OH-covered m-HfO₂(-111) (terminal hydroxyls: 2.3 nm⁻², bridging hydroxyls: 2.3 nm⁻²), reaction O-H* + HfCl4 → O-HfCl3* + HCl at a full inhibitor layer of butanethiol (bound by BuSH + OH* → C4H9S* + H2O; 3.8 per nm²), less one molecule per cell,, 1.31 nm² cell, gas at 10 Pa | transition-state theory on ωB97M-V//r²SCAN+rVV10 (remark: not checked against measurements; from a constrained structure, not a true saddle; with estimated vibrations) | log10 of the net rate per site in s⁻¹ at 150 °C, ignoring competing reactions 3.4 | log10 of the net rate per site in s⁻¹ at 250 °C, ignoring competing reactions 4.1 | log10 of the net rate per site in s⁻¹ at 350 °C, ignoring competing reactions 4.1
pristine Ru(0001), bis(cyclopentadienyl)nickel adsorbed on a full inhibitor layer of (dimethylamino)trimethylsilane (bound by SiMe3(NMe2) → SiC5H14N* + ½ H2; 1.9 per nm²), less one molecule per cell,, 1.57 nm² cell | optB88-vdW//r²SCAN+rVV10 (remark: not checked against measurements) | molecular E_ads, negative for exothermic adsorption -3.26 eV
pristine W(110), reaction Mo(cht)(CO)3 → C10H7MoO3* + H* (by C-H scission; Mo(cht)(CO)3 = tricarbonyl(cycloheptatriene)molybdenum) at a full inhibitor layer of butanethiol (bound by BuSH → C4H9S* + ½ H2; 6.1 per nm²), 1.48 nm² cell, gas at 10 Pa | transition-state theory on rev-vdW-DF2//r²SCAN+rVV10 (remark: not checked against measurements; from a constrained structure, not a true saddle; its electronic state is in doubt; the inhibitors move aside, over an unknown barrier; with estimated vibrations) | Arrhenius Ea of the reaction from the adsorbed state at 250 °C 7.30 eV | log10 of the rate constant from the adsorbed state in s⁻¹ at 250 °C -61.0
bare TiN(100), reaction [C6H9]* + RuO4 → [C6H9]O2RuO2* at a full inhibitor layer of 1-hexyne (bound by BuCCH → C6H9* + ½ H2; 5.6 per nm²), 1.78 nm² cell | rev-vdW-DF2//r²SCAN+rVV10 (remark: not checked against measurements; its electronic state is in doubt; other bonds change too; the top may be a constrained point on the way into the layer) | transition-state level, with the zero of energy at the separated reactants -0.34 eV
methylated amorphous SiO₂ with 2.8 × 10¹⁴ Si-CH₃/cm² and 1.4 × 10¹⁴ OH/cm² (SiOCH model), H2 adsorbed on a full inhibitor layer of butyltrihydroxysilane (bound by Si(nBu)(OH)3 → SiC4H11O3* + H*; 2.8 per nm²), 1.45 nm² cell | transition-state theory on optB88-vdW//r²SCAN+rVV10 (remark: r2SCAN+rVV10 missed its lab check on layers' densities and losses; one patch of a glass that a learned potential made; the slab may have a lower form) | Arrhenius activation energy Ea,des for desorption of the intact molecule, T = 250 °C 0.03 eV | log10 of the molecular desorption rate constant in s⁻¹ at 150 °C 12.0 | log10 of the molecular desorption rate constant in s⁻¹ at 250 °C 12.1 | log10 of the molecular desorption rate constant in s⁻¹ at 350 °C 12.1 | log10 of the molecular desorption rate constant in s⁻¹ at 450 °C 12.1
bare NiSi(010), in the setting Pnma, whose b is the shortest axis, reaction [C4H9S]* + Hf(NMe2)4 → NMe2* + [C4H9S]Hf(NMe2)3 (Hf(NMe2)4 = tetrakis(dimethylamido)hafnium) at a full inhibitor layer of butanethiol (bound by BuSH → C4H9S* + H*; 4.4 per nm²), less one molecule per cell,, 1.13 nm² cell, gas at 10 Pa | transition-state theory on optB88-vdW//r²SCAN+rVV10 (remark: not checked against measurements; crowded by its periodic images; from a constrained structure, not a true saddle; other bonds change too; the reference layer relaxed to a lower form; the slab has a lower form; with estimated vibrations) | log10 of the net rate per site in s⁻¹ at 150 °C, ignoring competing reactions -24.2 | log10 of the net rate per site in s⁻¹ at 250 °C, ignoring competing reactions -20.9 | log10 of the net rate per site in s⁻¹ at 350 °C, ignoring competing reactions -18.7
Mo(110)-(2×1)-O (0.5 ML, threefold hollow sites), reaction Ru(EtCp)2 → C14H17Ru* + H* (by C-H scission, on the surface's metal atoms; Ru(EtCp)2 = bis(ethylcyclopentadienyl)ruthenium) at a full inhibitor layer of butanethiol (bound by BuSH → C4H9S* + ½ H2; 5.0 per nm²), less one molecule per cell,, 1.82 nm² cell, gas at 10 Pa | transition-state theory on rev-vdW-DF2//r²SCAN+rVV10 (remark: not checked against measurements; an unconfirmed saddle; the reference layer relaxed to a lower form; with estimated vibrations) | Arrhenius Ea of the reaction from the adsorbed state at 250 °C 2.12 eV | log10 of the rate constant from the adsorbed state in s⁻¹ at 250 °C -7.0 | log10 of the probability of reaction per gas-surface collision at 250 °C -21.2
disordered RuO2 layer on Ru(0001), with 3.8 OH per nm² (a model of ruthenium's native oxide), reaction [C4H9S]* + Hf(NMe2)4 → NMe2* + [C4H9S]Hf(NMe2)3 (Hf(NMe2)4 = tetrakis(dimethylamido)hafnium) at a full inhibitor layer of butanethiol (bound by BuSH + OH* → C4H9S* + H2O; 3.8 per nm²), less one molecule per cell,, 1.57 nm² cell, gas at 10 Pa | transition-state theory on optB88-vdW//r²SCAN+rVV10 (remark: not checked against measurements; from a constrained structure, not a true saddle; its electronic state is in doubt; one patch of a glass that a learned potential made; the reference layer relaxed to a lower form; the separated products may be too high; the true top may be higher; with estimated vibrations) | log10 of the net rate per site in s⁻¹ at 150 °C, ignoring competing reactions -9.6 | log10 of the net rate per site in s⁻¹ at 250 °C, ignoring competing reactions -6.4 | log10 of the net rate per site in s⁻¹ at 350 °C, ignoring competing reactions -4.9
OH-terminated wurtzite ZnO(0001) with a bridging hydroxyl density of 5.6 nm⁻², reaction [C6H6N]* + Ru(EtCp)2 → EtCp* + [C6H6N]Ru(EtCp) (Ru(EtCp)2 = bis(ethylcyclopentadienyl)ruthenium) at a full inhibitor layer of aniline (bound by aniline + OH* → C6H6N* + H2O; 4.9 per nm²), 1.44 nm² cell | rev-vdW-DF2//r²SCAN+rVV10 (remark: not checked against measurements; a surface atom is drawn up, over an unknown barrier; from a constrained structure, not a true saddle; the polar slab has an unscreened field) | transition-state level, with the zero of energy at the separated reactants 4.91 eV | ETS − EIS, with the adsorbed state as initial state (IS) 5.59 eV
bare Pt(111), reaction C2H5O* + H2O → EtOH + OH* at a full inhibitor layer of ethanol (bound by EtOH → C2H5O* + ½ H2; 4.2 per nm²), 1.67 nm² cell | r²SCAN+rVV10 (remark: this method missed its lab check on layers' densities and losses; other bonds change too) | ETS − EIS, with the adsorbed state as initial state (IS) 1.39 eV | transition-state level, with the zero of energy at the separated reactants 0.65 eV | adsorbed-product state energy with respect to the isolated reactants -0.20 eV | reaction energy from the separated reactants to the separated products 0.74 eV | reaction energy for desorption of the gaseous product 0.95 eV
pristine Cu(111), reaction Ru(C6H6)(chd) → C12H13Ru* + H* (by C-H scission; Ru(C6H6)(chd) = (benzene)(1,3-cyclohexadiene)ruthenium), 0.88 nm² cell, gas at 10 Pa | transition-state theory on r²SCAN+rVV10 (remark: this method missed its lab check on sticking probabilities; assumes that the H is carried off) | log10 of the net rate per site in s⁻¹ at 150 °C, ignoring competing reactions 1.2 | log10 of the net rate per site in s⁻¹ at 250 °C, ignoring competing reactions 0.8 | log10 of the net rate per site in s⁻¹ at 350 °C, ignoring competing reactions 0.6 | log10 of the net rate per site in s⁻¹ at 450 °C, ignoring competing reactions 0.5
(0001) surface of β-Si₃N₄ bearing 6.0 chlorine atoms and 6.0 NH groups per square nanometer, reaction Cl* + MoF6 → F* + MoF5Cl, 1.50 nm² cell | HSE06-D3(BJ)//r²SCAN+rVV10 (remark: not checked against measurements) | adsorbed-product state energy with respect to the isolated reactants -0.67 eV | reaction energy from the separated reactants to the separated products -0.26 eV | reaction energy for desorption of the gaseous product 0.41 eV
hydroxylated monoclinic ZrO2(-111), with 4.5 bridging OH per nm², carrying the product of Ru(chd)(CO)3 → Ru(chd)(CO)2* + CO, H2 adsorbed, 1.33 nm² cell | transition-state theory on rev-vdW-DF2//r²SCAN+rVV10 (remark: not checked against measurements) | log10 of the molecular desorption rate constant in s⁻¹ at 350 °C 13.1 | log10 of the molecular desorption rate constant in s⁻¹ at 450 °C 13.1
amorphous Al2O3 with 7.2 OH per nm², diethylzinc adsorbed on a full inhibitor layer of aniline (bound by aniline + OH* → C6H6N* + H2O; 4.5 per nm²), 1.11 nm² cell | transition-state theory on HSE06-D3(BJ)//r²SCAN+rVV10 (remark: not checked against measurements; one patch of a glass that a learned potential made; the slab has a lower form; with estimated vibrations) | log10 of the molecular desorption rate constant in s⁻¹ at 150 °C 12.3
Ge(100)-(2×1), with one H on each dimer atom, reaction Ge-H* + MoF6 → Ge-MoF5* + HF, 1.28 nm² cell | HSE06-D3(BJ)//r²SCAN+rVV10 (remark: r2SCAN+rVV10 missed its lab check on barriers; an electron probably moves on adsorption; its electronic state is in doubt; the path was followed in a higher electronic state) | ETS − EIS, with the adsorbed state as initial state (IS) 1.47 eV
uncovered cubic TaN(100) in a distorted form, reaction BuSH → SBu* + H* (by S-H scission, with the H going to the surface's N; BuSH = butanethiol), 1.54 nm² cell | RPBE//r²SCAN+rVV10 (remark: r2SCAN+rVV10 missed its lab check on barriers; a structure isn't fully relaxed; its electronic state is in doubt; the ideal slab's distortion is peculiar to this cell) | ETS − EIS, with the adsorbed state as initial state (IS) 0.47 eV | transition-state level, with the zero of energy at the separated reactants 0.48 eV